Relaxed structures from a DFT study of Sn on Si's site at the Si core of the Frank partial of vacancy type in SiC (P63mc)

They can include metastable forms and reference structures, such as a clean host or a free molecule. Learned potentials proposed many of the starting structures, and made any amorphous part.

The defect in the dipole's cell (C360Si359Sn), relaxed in r2SCAN:
720
Lattice="15.9459 -19.0004 0.0069 16.0182 19.0004 0.1043 0 0 12.3107" pbc="T T T"
C 15.934 -9.075 0.031
Si 19.471 -8.436 0.049
C 21.251 -8.998 0.053
C 14.193 -6.489 0.051
C 19.475 -6.548 0.073
Si 15.978 -5.931 0.069
Si 21.229 -5.866 0.076
Si 26.55 -5.286 0.081
C 16.024 -4.06 0.106
C 21.222 -3.999 0.107
C 10.708 -3.707 0.068
Si 17.786 -3.439 0.113
Si 12.547 -3.336 0.104
C 8.988 2.865 0.119
Si 21.246 3.992 0.147
C 10.689 5.604 0.117
Si 7.117 5.747 0.066
C 16.01 5.929 0.124
C 21.275 5.853 0.106
Si 12.458 6.373 0.12
Si 17.77 6.572 0.116
C 7.127 7.655 0.065
C 12.469 8.251 0.097
C 17.77 8.463 0.091
Si 10.661 8.681 0.087
Si 15.993 9.077 0.091
C 10.666 10.562 0.067
C 26.625 -3.392 0.212
C 17.865 -1.565 0.153
C 12.689 -1.511 0.188
Si 10.979 -0.87 0.236
Si 16.126 -0.935 0.163
Si 21.326 -0.91 0.163
C 16.121 0.93 0.195
Si 14.386 1.55 0.209
Si 19.529 1.555 0.223
C 14.292 3.409 0.163
C 19.489 3.425 0.156
Si 10.733 3.745 0.154
Si 16.03 4.056 0.154
C 11.042 0.918 0.295
C 21.264 0.921 0.304
Si 9.222 1.025 0.398
Si 6.356 0.232 1.223
C 4.495 -0.356 1.344
C 25.258 0.461 1.342
C 7.999 -3.316 1.406
C 2.635 -2.901 1.443
Si 4.461 -2.305 1.417
Si 0.794 0.325 1.424
C 16.784 -16.752 1.468
C 18.618 -14.2 1.519
C 13.232 -14.038 1.499
Si 15.031 -13.489 1.512
Si 20.406 -13.518 1.548
C 15.041 -11.57 1.542
C 9.731 -11.096 1.517
Si 13.285 -10.822 1.536
C 7.946 -8.384 1.5
Si 11.513 -8.146 1.538
C 6.167 -5.673 1.475
Si 7.971 -5.222 1.461
Si 24.225 -1.107 1.536
C 30.901 -0.306 1.537
Si 27.189 0.528 1.479
C 6.349 2.286 1.479
Si 2.665 2.879 1.468
C 20.401 -11.588 1.574
Si 18.607 -10.997 1.562
C 18.596 -9.097 1.582
C 13.265 -8.931 1.555
C 23.926 -8.746 1.601
Si 16.828 -8.458 1.577
Si 22.119 -8.305 1.596
C 16.84 -6.569 1.605
C 22.118 -6.435 1.61
C 11.518 -6.264 1.556
Si 18.605 -5.938 1.616
Si 13.337 -5.832 1.592
Si 23.869 -5.708 1.6
C 18.631 -4.065 1.648
C 13.394 -3.983 1.639
C 23.845 -3.885 1.596
Si 9.817 -3.01 1.609
Si 25.515 -2.983 1.63
C 29.157 -2.937 1.592
C 27.364 2.52 1.562
Si 29.187 3.025 1.574
Si 8.038 3.308 1.632
Si 23.873 3.809 1.582
C 8.029 5.218 1.618
C 23.931 5.653 1.59
Si 25.753 6.006 1.601
Si 9.777 6.096 1.647
Si 20.414 6.51 1.643
C 9.797 7.98 1.629
Si 7.982 8.375 1.606
C 15.127 8.419 1.635
C 20.419 8.392 1.621
Si 23.995 8.726 1.608
Si 13.333 8.935 1.632
Si 18.657 9.078 1.625
C 13.328 10.832 1.609
C 18.645 10.976 1.606
Si 11.519 11.284 1.611
Si 22.204 11.418 1.601
Si 16.862 11.632 1.604
C 11.514 13.186 1.609
C 16.848 13.554 1.583
Si 13.232 14.079 1.589
Si 18.644 14.174 1.575
Si 14.998 16.754 1.565
Si 15.177 -3.418 1.651
Si 20.377 -3.406 1.65
C 15.273 -1.554 1.699
C 20.473 -1.544 1.693
Si 13.546 -0.915 1.725
Si 18.718 -0.936 1.699
Si 16.953 1.563 1.733
C 11.679 3.321 1.706
C 16.894 3.439 1.696
C 22.09 3.362 1.69
Si 13.409 3.989 1.697
Si 18.639 4.057 1.691
C 13.372 5.839 1.663
C 18.64 5.932 1.658
Si 15.126 6.534 1.659
C 9.949 -1.179 1.804
C 13.566 0.926 1.758
C 18.69 0.929 1.753
Si 11.826 1.506 1.808
Si 22.163 1.516 1.879
C 8.764 -0.068 2.046
C 7.282 -0.557 2.611
Si 24.477 1.275 2.831
Si 7.183 -2.508 2.9
Si 3.569 0.307 2.916
C 14.041 -16.693 3.004
Si 15.874 -16.098 3.013
C 15.913 -14.173 3.046
Si 12.381 -13.298 3.043
Si 8.848 -7.847 3.039
C 8.833 -5.948 3.018
Si 5.317 -4.946 3.006
C 5.35 -3.002 2.966
C 1.723 -0.324 2.953
C 28.063 -0.272 3.041
C 3.587 2.238 2.999
Si 5.405 2.909 3.026
Si 17.713 -13.556 3.062
C 17.716 -11.637 3.093
C 12.383 -11.384 3.07
Si 15.942 -10.97 3.087
Si 21.264 -10.884 3.122
Si 10.637 -10.567 3.06
C 15.934 -9.075 3.109
C 21.252 -8.996 3.13
C 10.6 -8.676 3.07
Si 14.177 -8.366 3.101
Si 19.473 -8.435 3.127
Si 24.8 -8.042 3.141
C 14.193 -6.489 3.128
C 19.479 -6.546 3.15
C 24.803 -6.17 3.14
Si 15.978 -5.93 3.147
Si 10.66 -5.57 3.095
Si 26.53 -5.278 3.141
C 10.708 -3.707 3.145
Si 22.988 -3.317 3.137
Si 28.172 -2.34 3.107
C 23.153 -1.42 3.111
Si 29.965 0.354 3.072
C 24.695 3.094 3.094
Si 26.542 3.325 3.111
C 5.383 4.872 3.079
C 26.6 5.248 3.135
Si 7.117 5.747 3.144
Si 23.073 6.334 3.14
C 7.127 7.654 3.142
C 23.077 8.208 3.146
C 10.664 10.554 3.146
C 21.306 10.848 3.143
C 15.98 10.978 3.147
Si 14.181 11.546 3.144
Si 19.542 11.587 3.141
C 14.161 13.486 3.127
C 19.534 13.507 3.118
Si 15.94 14.185 3.12
C 15.924 16.115 3.102
Si 17.741 16.75 3.086
Si 21.235 -5.866 3.152
C 16.023 -4.06 3.185
C 21.248 -3.999 3.173
Si 17.784 -3.438 3.192
Si 12.546 -3.336 3.182
C 26.502 -3.345 3.154
C 17.864 -1.565 3.232
Si 16.126 -0.935 3.241
Si 21.354 -0.913 3.23
C 8.988 2.864 3.197
C 14.293 3.409 3.241
C 19.491 3.422 3.234
Si 10.733 3.745 3.232
Si 21.246 3.992 3.225
Si 16.03 4.056 3.232
C 10.688 5.603 3.194
C 16.011 5.928 3.202
C 21.275 5.853 3.184
Si 12.458 6.372 3.197
Si 17.77 6.571 3.193
C 12.469 8.249 3.175
C 17.771 8.463 3.169
Si 10.66 8.676 3.166
Si 21.322 8.958 3.156
Si 15.994 9.075 3.169
C 12.688 -1.511 3.265
Si 10.978 -0.87 3.314
C 16.122 0.93 3.273
Si 14.386 1.55 3.287
Si 19.536 1.552 3.3
C 11.042 0.918 3.372
C 21.274 0.917 3.381
Si 9.222 1.025 3.476
Si 6.357 0.233 4.3
C 4.496 -0.356 4.421
C 25.258 0.459 4.422
C 16.784 -16.753 4.546
Si 7.971 -5.222 4.539
C 7.999 -3.316 4.484
C 2.641 -2.901 4.521
Si 4.464 -2.305 4.495
Si 0.793 0.324 4.501
Si 2.665 2.878 4.546
C 18.618 -14.2 4.597
C 13.232 -14.038 4.577
Si 15.031 -13.489 4.59
Si 20.406 -13.517 4.625
C 15.041 -11.57 4.62
C 9.73 -11.097 4.595
Si 18.607 -10.996 4.639
Si 13.285 -10.822 4.613
C 13.264 -8.931 4.632
C 7.946 -8.384 4.578
Si 11.513 -8.146 4.616
C 11.518 -6.265 4.634
C 6.167 -5.673 4.553
C 29.125 -2.939 4.644
Si 24.227 -1.107 4.618
C 30.897 -0.308 4.614
Si 27.187 0.529 4.555
C 6.349 2.286 4.557
C 27.364 2.52 4.639
Si 14.985 16.752 4.632
C 20.401 -11.587 4.652
C 18.597 -9.096 4.659
C 23.925 -8.748 4.679
Si 16.829 -8.457 4.655
Si 22.119 -8.306 4.674
C 16.842 -6.568 4.682
C 22.118 -6.437 4.689
Si 18.608 -5.937 4.692
Si 13.337 -5.832 4.669
Si 23.867 -5.711 4.679
C 18.641 -4.063 4.721
C 13.392 -3.983 4.716
C 23.841 -3.891 4.677
Si 15.175 -3.418 4.728
Si 20.392 -3.405 4.721
Si 9.817 -3.01 4.688
Si 25.499 -2.981 4.671
Si 29.187 3.025 4.652
Si 8.037 3.308 4.71
Si 23.875 3.802 4.654
C 8.028 5.218 4.696
C 23.931 5.649 4.665
C 13.372 5.839 4.741
C 18.641 5.931 4.736
Si 25.753 6.005 4.678
Si 9.776 6.094 4.725
Si 15.126 6.534 4.736
Si 20.414 6.51 4.72
C 9.796 7.976 4.706
Si 7.982 8.374 4.684
C 15.126 8.42 4.712
C 20.419 8.392 4.699
Si 23.995 8.727 4.685
Si 13.331 8.936 4.709
Si 18.657 9.077 4.703
C 13.324 10.835 4.686
C 18.646 10.975 4.684
Si 11.515 11.29 4.68
Si 22.204 11.418 4.679
Si 16.864 11.631 4.681
C 11.505 13.204 4.668
C 16.852 13.553 4.66
Si 13.227 14.08 4.659
Si 18.647 14.173 4.653
C 15.27 -1.554 4.776
C 20.487 -1.543 4.762
Si 13.545 -0.915 4.802
Si 18.726 -0.937 4.772
C 13.565 0.926 4.835
C 18.694 0.928 4.829
Si 16.956 1.562 4.81
C 11.678 3.321 4.783
C 16.894 3.438 4.774
C 22.09 3.361 4.767
Si 13.409 3.988 4.775
Si 18.639 4.056 4.768
C 9.949 -1.179 4.882
Si 11.826 1.506 4.886
Si 22.165 1.516 4.959
C 8.764 -0.068 5.124
C 7.282 -0.557 5.689
Si 24.477 1.277 5.906
C 5.35 -3.002 6.045
Si 7.183 -2.508 5.978
C 1.723 -0.324 6.03
Si 3.569 0.307 5.993
C 14.041 -16.692 6.081
Si 15.874 -16.098 6.09
C 15.913 -14.173 6.124
Si 17.713 -13.556 6.139
Si 12.381 -13.297 6.121
C 12.383 -11.384 6.148
Si 10.637 -10.567 6.137
C 10.6 -8.676 6.148
Si 8.848 -7.847 6.117
C 8.833 -5.948 6.096
Si 5.316 -4.946 6.085
C 28.061 -0.272 6.116
Si 29.964 0.354 6.149
C 3.587 2.238 6.076
Si 5.405 2.909 6.104
C 17.716 -11.637 6.171
Si 15.942 -10.97 6.164
Si 21.264 -10.884 6.2
C 15.934 -9.075 6.186
C 21.252 -8.996 6.208
Si 14.177 -8.366 6.178
Si 19.473 -8.435 6.204
Si 24.8 -8.041 6.22
C 14.193 -6.489 6.205
C 19.479 -6.546 6.228
C 24.802 -6.169 6.218
Si 15.978 -5.93 6.223
Si 21.235 -5.866 6.231
Si 10.66 -5.57 6.173
Si 26.53 -5.277 6.208
C 10.708 -3.707 6.223
Si 22.988 -3.317 6.216
C 26.501 -3.344 6.183
Si 28.171 -2.339 6.171
C 23.153 -1.42 6.19
C 24.696 3.095 6.17
Si 26.542 3.326 6.188
C 5.383 4.872 6.157
C 26.6 5.248 6.212
Si 7.117 5.747 6.222
Si 23.073 6.335 6.215
C 7.127 7.655 6.221
C 23.077 8.208 6.222
C 17.771 8.463 6.246
Si 10.66 8.676 6.241
Si 21.322 8.959 6.233
Si 15.994 9.076 6.246
C 10.664 10.555 6.218
C 21.306 10.848 6.221
C 15.98 10.978 6.224
Si 14.181 11.546 6.219
Si 19.542 11.587 6.219
C 14.161 13.486 6.197
C 19.534 13.507 6.197
Si 15.94 14.185 6.193
C 15.924 16.115 6.168
Si 17.74 16.75 6.159
C 16.023 -4.06 6.259
C 21.248 -3.998 6.251
Si 17.784 -3.438 6.263
Si 12.546 -3.336 6.26
C 17.863 -1.565 6.303
C 12.688 -1.511 6.343
Si 16.125 -0.935 6.316
Si 21.354 -0.914 6.306
C 16.121 0.93 6.349
C 8.988 2.864 6.275
C 14.292 3.409 6.319
C 19.491 3.423 6.312
Si 10.733 3.745 6.31
Si 21.246 3.993 6.301
Si 16.03 4.056 6.309
C 10.688 5.603 6.272
C 16.011 5.928 6.279
C 21.275 5.854 6.261
Si 12.458 6.372 6.275
Si 17.77 6.571 6.271
C 12.469 8.249 6.253
Si 10.978 -0.87 6.392
Si 14.386 1.55 6.363
Si 19.536 1.552 6.378
C 11.042 0.918 6.45
C 21.275 0.917 6.46
Si 9.222 1.025 6.553
Si 6.356 0.232 7.378
C 4.495 -0.356 7.499
C 25.253 0.465 7.503
C 16.784 -16.752 7.623
C 6.167 -5.673 7.631
Si 7.971 -5.222 7.617
C 7.999 -3.316 7.562
C 2.635 -2.901 7.598
Si 4.461 -2.305 7.572
Si 0.794 0.325 7.578
Si 27.186 0.529 7.632
C 6.349 2.286 7.634
Si 2.665 2.879 7.623
C 18.618 -14.2 7.674
C 13.232 -14.038 7.655
Si 15.031 -13.488 7.667
Si 20.406 -13.518 7.703
C 15.041 -11.57 7.697
C 20.401 -11.588 7.729
C 9.731 -11.096 7.673
Si 18.607 -10.996 7.717
Si 13.286 -10.822 7.691
C 18.596 -9.097 7.736
C 13.265 -8.93 7.71
Si 16.828 -8.458 7.732
C 7.946 -8.384 7.656
Si 11.513 -8.146 7.693
C 11.518 -6.264 7.712
Si 13.337 -5.832 7.747
Si 25.514 -2.981 7.712
C 29.155 -2.936 7.697
Si 24.226 -1.103 7.698
C 30.9 -0.306 7.69
C 27.364 2.521 7.716
Si 29.187 3.026 7.729
Si 23.874 3.812 7.727
C 23.931 5.655 7.74
Si 11.519 11.285 7.749
C 11.514 13.187 7.726
C 16.848 13.554 7.738
Si 13.231 14.08 7.728
Si 18.644 14.174 7.731
Si 14.996 16.754 7.698
C 23.926 -8.746 7.757
Si 22.119 -8.304 7.752
C 16.84 -6.569 7.759
C 22.118 -6.435 7.768
Si 18.604 -5.938 7.769
Si 23.868 -5.706 7.759
C 18.631 -4.065 7.794
C 13.394 -3.983 7.794
C 23.844 -3.882 7.759
Si 15.177 -3.418 7.805
Si 20.377 -3.406 7.791
Si 9.817 -3.01 7.765
C 20.47 -1.544 7.829
Si 18.717 -0.936 7.845
Si 8.038 3.308 7.788
C 22.09 3.365 7.844
Si 18.638 4.057 7.845
C 8.029 5.218 7.774
C 13.372 5.84 7.819
C 18.64 5.933 7.813
Si 25.754 6.007 7.755
Si 9.777 6.096 7.803
Si 15.126 6.534 7.814
Si 20.414 6.511 7.798
C 9.797 7.98 7.784
Si 7.982 8.375 7.762
C 15.127 8.419 7.79
C 20.419 8.393 7.776
Si 23.995 8.727 7.763
Si 13.333 8.936 7.787
Si 18.657 9.078 7.78
C 13.327 10.832 7.762
C 18.645 10.976 7.761
Si 22.204 11.418 7.757
Si 16.862 11.632 7.759
C 15.273 -1.554 7.853
Si 13.546 -0.915 7.88
C 13.566 0.926 7.912
C 18.689 0.929 7.905
Si 16.953 1.563 7.887
C 11.678 3.321 7.861
C 16.893 3.439 7.851
Si 13.409 3.989 7.853
C 9.949 -1.179 7.96
Si 11.826 1.506 7.964
Si 22.16 1.521 8.038
C 8.764 -0.068 8.201
C 7.282 -0.557 8.767
Si 24.472 1.304 8.975
C 26.621 -3.39 9.127
C 5.349 -3.002 9.122
Si 7.182 -2.508 9.055
C 1.722 -0.324 9.108
Si 3.568 0.306 9.071
C 14.041 -16.693 9.158
Si 15.874 -16.098 9.168
C 15.913 -14.173 9.201
Si 17.713 -13.556 9.217
Si 12.383 -13.295 9.199
C 17.716 -11.637 9.248
C 12.384 -11.383 9.225
Si 15.942 -10.97 9.242
Si 10.638 -10.567 9.215
C 10.6 -8.676 9.226
Si 8.848 -7.847 9.195
C 8.833 -5.948 9.174
Si 5.316 -4.946 9.162
Si 28.21 -2.348 9.219
C 28.062 -0.276 9.189
Si 29.965 0.354 9.226
C 3.587 2.238 9.154
Si 5.405 2.909 9.182
C 24.697 3.115 9.241
C 5.383 4.872 9.235
C 15.914 16.117 9.249
Si 17.735 16.75 9.239
Si 21.264 -10.885 9.276
C 15.934 -9.075 9.264
C 21.251 -8.998 9.284
Si 14.177 -8.366 9.256
Si 19.471 -8.435 9.282
Si 24.801 -8.036 9.297
C 14.193 -6.489 9.283
C 19.475 -6.548 9.304
C 24.807 -6.162 9.295
Si 15.978 -5.931 9.301
Si 21.229 -5.866 9.308
Si 10.661 -5.57 9.25
Si 26.549 -5.284 9.267
C 16.024 -4.06 9.338
C 21.223 -3.998 9.318
C 10.708 -3.707 9.301
Si 17.785 -3.439 9.343
Si 12.547 -3.336 9.337
Si 22.955 -3.315 9.29
C 23.114 -1.404 9.251
Si 26.544 3.331 9.264
C 26.602 5.252 9.29
C 10.689 5.604 9.35
Si 7.118 5.747 9.3
C 21.275 5.854 9.339
Si 23.073 6.335 9.293
Si 17.77 6.572 9.348
C 7.127 7.655 9.298
C 23.077 8.208 9.3
C 12.469 8.251 9.33
C 17.77 8.464 9.324
Si 10.661 8.681 9.32
Si 21.322 8.959 9.311
Si 15.993 9.077 9.324
C 10.666 10.562 9.297
C 21.306 10.849 9.298
C 15.978 10.98 9.302
Si 14.178 11.549 9.297
Si 19.541 11.587 9.296
C 14.154 13.491 9.276
C 19.532 13.507 9.275
Si 15.935 14.187 9.272
C 17.865 -1.565 9.382
C 12.689 -1.511 9.421
Si 16.126 -0.935 9.394
Si 21.322 -0.909 9.372
C 16.121 0.93 9.427
Si 14.386 1.55 9.441
C 8.988 2.865 9.353
C 14.292 3.409 9.396
C 19.488 3.425 9.389
Si 10.733 3.745 9.388
Si 21.245 3.994 9.378
Si 16.03 4.056 9.387
C 16.01 5.929 9.357
Si 12.458 6.373 9.353
Si 10.979 -0.87 9.469
C 11.042 0.918 9.528
C 21.26 0.921 9.533
Si 19.527 1.556 9.455
Si 9.222 1.025 9.631
Si 6.356 0.232 10.456
C 7.999 -3.316 10.639
Si 4.461 -2.305 10.65
C 4.494 -0.356 10.577
C 25.238 0.516 10.576
C 16.783 -16.753 10.701
C 13.232 -14.038 10.732
Si 15.031 -13.489 10.745
C 7.946 -8.384 10.734
C 6.167 -5.673 10.709
Si 7.971 -5.222 10.695
C 2.634 -2.901 10.676
Si 0.792 0.324 10.656
Si 27.185 0.527 10.708
C 6.349 2.286 10.712
Si 2.665 2.878 10.701
C 18.617 -14.2 10.752
Si 20.406 -13.518 10.78
C 15.041 -11.57 10.775
C 20.401 -11.588 10.807
C 9.731 -11.096 10.75
Si 18.607 -10.997 10.795
Si 13.286 -10.822 10.769
C 18.596 -9.097 10.814
C 13.265 -8.93 10.788
C 23.925 -8.745 10.834
Si 16.828 -8.458 10.81
Si 22.115 -8.309 10.829
Si 11.514 -8.146 10.771
C 16.84 -6.569 10.837
C 22.11 -6.446 10.844
C 11.518 -6.264 10.789
Si 18.605 -5.938 10.848
Si 13.337 -5.832 10.825
Si 23.857 -5.71 10.835
C 23.72 -3.914 10.834
Si 9.817 -3.01 10.843
C 29.122 -2.937 10.8
Sn 25.565 -2.821 10.829
Si 24.074 -0.948 10.78
C 30.897 -0.307 10.769
C 27.363 2.521 10.794
Si 29.187 3.025 10.807
Si 23.875 3.808 10.807
C 23.931 5.652 10.82
Si 25.754 6.007 10.833
Si 7.983 8.376 10.839
Si 23.995 8.727 10.841
C 13.322 10.839 10.841
C 18.644 10.976 10.839
Si 11.514 11.298 10.835
Si 22.204 11.418 10.835
Si 16.861 11.632 10.837
C 11.503 13.217 10.822
C 16.846 13.555 10.816
Si 13.226 14.085 10.814
Si 18.643 14.174 10.809
Si 14.983 16.753 10.787
C 18.634 -4.065 10.876
C 13.394 -3.983 10.872
Si 15.177 -3.418 10.883
Si 20.382 -3.405 10.876
C 15.273 -1.554 10.932
C 20.477 -1.542 10.917
Si 18.719 -0.937 10.927
Si 8.038 3.308 10.865
C 11.679 3.321 10.939
C 16.893 3.439 10.929
C 22.091 3.36 10.921
Si 13.409 3.989 10.93
Si 18.638 4.058 10.924
C 8.029 5.219 10.851
C 13.372 5.84 10.896
C 18.64 5.933 10.891
Si 9.777 6.097 10.88
Si 15.125 6.535 10.892
Si 20.414 6.511 10.876
C 9.797 7.981 10.862
C 15.125 8.421 10.868
C 20.419 8.393 10.854
Si 13.33 8.94 10.865
Si 18.656 9.078 10.858
C 9.949 -1.179 11.037
Si 13.547 -0.915 10.958
C 13.566 0.926 10.99
C 18.688 0.929 10.985
Si 11.827 1.506 11.041
Si 16.952 1.563 10.966
Si 22.149 1.516 11.111
C 8.764 -0.068 11.279
C 7.282 -0.557 11.844
Si 7.182 -2.508 12.133
Si 3.568 0.307 12.149
Si 24.484 1.304 12.078
C 14.041 -16.693 12.237
Si 15.874 -16.098 12.246
Si 5.315 -4.946 12.24
C 5.349 -3.002 12.2
C 1.722 -0.324 12.186
C 3.587 2.238 12.232
C 15.913 -14.173 12.279
Si 17.713 -13.556 12.295
Si 12.382 -13.297 12.276
C 17.716 -11.637 12.326
C 12.383 -11.383 12.303
Si 15.942 -10.97 12.32
Si 10.637 -10.567 12.293
C 10.6 -8.676 12.303
Si 14.177 -8.366 12.334
Si 8.848 -7.847 12.273
C 8.833 -5.948 12.251
Si 10.661 -5.57 12.328
C 28.064 -0.276 12.277
Si 29.966 0.354 12.306
Si 5.405 2.909 12.259
C 24.692 3.112 12.333
Si 26.544 3.329 12.345
C 5.383 4.872 12.312
C 15.914 16.117 12.33
Si 17.735 16.751 12.317
Si 21.264 -10.885 12.355
Si 24.801 -8.037 12.374
C 24.808 -6.163 12.372
Si 22.955 -3.319 12.377
Si 28.212 -2.349 12.372
C 23.113 -1.413 12.363
C 26.601 5.25 12.368
Si 23.073 6.334 12.372
C 23.077 8.207 12.378
Si 21.322 8.959 12.389
C 21.306 10.848 12.376
C 15.978 10.98 12.38
Si 14.178 11.549 12.377
Si 19.541 11.587 12.374
C 14.154 13.491 12.358
C 19.532 13.507 12.352
Si 15.935 14.187 12.352
